Calculated properties

crystal	space group	case	method	remark	surface energy per unit area [J/m²]
Au4Ag5In	C2/m	(100) surface, 14.5 Å film	HSE06 hybrid DFT	doubtful: it includes the strain energy of another functional's geometry	1.0
CsAlTe2	C2/c	(100) surface, 11.1 Å film	r2SCAN+SOC	doubtful: it includes the strain energy of another functional's geometry	0.2
rubidium tin chloride RbSnCl₃	Amm2	(010) facet, 7.6 Å thick layer	HISS	doubtful: it includes the strain energy of another functional's geometry	-0.1
Zr-Au-Ag compound Zr₄AuAg	P4/mmm	(110) facet, 4.6 Å thick layer	SG4	doubtful: it includes the strain energy of another functional's geometry	1.8
niobium oxide NbO₂	P1̄	(010) facet, 8.6 Å thick layer	vdW-DF2	doubtful: it includes the strain energy of another functional's geometry	1.0
Pt-Ni-Cu compound Pt₂NiCu₉	P3̄m1	(0001) facet, 6.3 Å thick layer	SevenNet-0 (machine-learned potential)	-	1.4
Mg-In-Bi compound Mg₂In₅Bi	Pbam	(100) facet, 6.8 Å thick layer	r2SCAN meta-GGA	doubtful: the cells may differ in a second way, such as a distortion that only some of them made, so their differences needn't come from the stated change	0.3
Cu₂SiSe₃(100) surface	Cmc2₁	11.5 Å thick layer	r2SCAN meta-GGA	-	0.2
SnGeSSe(100) surface	Pmmn	6.0 Å thick layer	r2SCAN meta-GGA	doubtful: it includes the strain energy of another functional's geometry	0.5
Ca-Zn-Sn compound CaZnSn	P6₃mc	(101̄0) facet, 12.0 Å thick layer	r2SCAN meta-GGA	-	1.3
Co-Ag-Cu compound Co₃Ag₂Cu₂	I4mm	(100) facet, 5.3 Å thick layer	DFT (PBEsol)	-	1.7
Sc3Rh2PdGa3	P-62m	(10-10) surface, 18.6 Å film	PET-OMat-S (machine-learned potential)	-	1.5